Calculated properties

## BaAlPb (space group P-6m2)
GGA-PBEsol results
elastic modulus C13: 17.85 GPa
elastic modulus C33: 49.28 GPa
elastic modulus C44: 26.86 GPa
νH: 0.221
longitudinal wave velocity of the polycrystalline aggregate: 3.263 km/s
vt (polycrystal): 1.952 km/s

## LaGaTe3 (space group P3m1)
PBE+D3(BJ) results
elastic modulus C13: 23.56 GPa
elastic modulus C33: 45.14 GPa
elastic modulus C44: 14.61 GPa
νH: 0.312

## TiTaRuCu (space group P4mm)
GGA-PBEsol results
elastic modulus C13: 173.6 GPa
elastic modulus C33: 262.0 GPa
elastic modulus C44: 74.07 GPa
νH: 0.342
longitudinal wave velocity of the polycrystalline aggregate: 5.237 km/s
vt (polycrystal): 2.564 km/s

## Al3As2Sb (space group P3m1)
DFT-LDA results
elastic modulus C13: 34.01 GPa
elastic modulus C33: 134.4 GPa
elastic modulus C44: 33.71 GPa
νH: 0.258
Vickers hardness (empirical model): 5.797 GPa
longitudinal wave velocity of the polycrystalline aggregate: 5.414 km/s

## ordered AlSe0.5S0.5 (space group P-6m2)
PBE+D3(BJ) results
elastic modulus C13: 9.65 GPa
elastic modulus C33: 37.75 GPa
elastic modulus C44: 8.94 GPa
νH: 0.249

## TiSi4C5 (space group R3m)
GFN1-xTB (tight binding) results
elastic modulus C13: 97.10 GPa
elastic modulus C33: 348.6 GPa
elastic modulus C44: 71.02 GPa
νH: 0.281

## Zn2SeTe (space group P3m1)
DFT-LDA results
elastic modulus C13: 35.41 GPa
elastic modulus C33: 123.1 GPa
elastic modulus C44: 22.79 GPa
νH: 0.305
longitudinal wave velocity of the polycrystalline aggregate: 4.135 km/s
vt (polycrystal): 2.192 km/s

## AlB2-type yttrium diboride (space group P6/mmm)
GGA-PBEsol results
elastic modulus C13: 87.19 GPa
elastic modulus C33: 349.3 GPa
elastic modulus C44: 172.5 GPa
polarization-averaged intraband plasma energy: 5.282 eV
ωp (basal plane): 5.498 eV
ωp ∥ c: 4.822 eV

## GaAlAsSb (space group R3m)
r²SCAN+rVV10 results
elastic modulus C13: 31.50 GPa
elastic modulus C33: 132.9 GPa
elastic modulus C44: 33.86 GPa
νH: 0.251
Vickers hardness (empirical model): 5.904 GPa
longitudinal wave velocity of the polycrystalline aggregate: 4.965 km/s

## Al3PAs2 (space group P3m1)
GGA-PBE results
elastic modulus C13: 35.85 GPa
elastic modulus C33: 144.8 GPa
elastic modulus C44: 37.20 GPa
νH: 0.255
Vickers hardness (empirical model): 6.365 GPa
longitudinal wave velocity of the polycrystalline aggregate: 6.329 km/s

## Al3P2As (space group P3m1)
GGA-PBEsol results
elastic modulus C13: 43.72 GPa
elastic modulus C33: 157.7 GPa
elastic modulus C44: 38.37 GPa
νH: 0.274
Vickers hardness (empirical model): 6.585 GPa
longitudinal wave velocity of the polycrystalline aggregate: 7.023 km/s

## MoSeTe (space group P-6m2)
r²SCAN+D3(BJ) results
elastic modulus C13: 11.69 GPa
elastic modulus C33: 50.40 GPa
elastic modulus C44: 18.03 GPa

## Cd4Hg2S5Te (space group P3m1)
GGA-PBE results
remark: doubtful
elastic modulus C13: 32.55 GPa
elastic modulus C33: 80.05 GPa
elastic modulus C44: 12.87 GPa

## scandium aluminate (space group R3c)
GGA-PBE results
elastic modulus C13: 89.53 GPa
elastic modulus C33: 245.6 GPa
elastic modulus C44: 96.08 GPa
νH: 0.267
longitudinal wave velocity of the polycrystalline aggregate: 8.834 km/s
vt (polycrystal): 4.982 km/s
measured: ScAlO3 (perovskite, Pnma): longitudinal speed of sound 10.08 km/s (isotropic aggregate value), transverse speed of sound 5.72 km/s (isotropic aggregate)

## ordered Sn0.2Si0.8C (space group P3m1)
GFN1-xTB (tight binding) results
elastic modulus C13: 80.92 GPa
elastic modulus C33: 423.4 GPa
elastic modulus C44: 92.04 GPa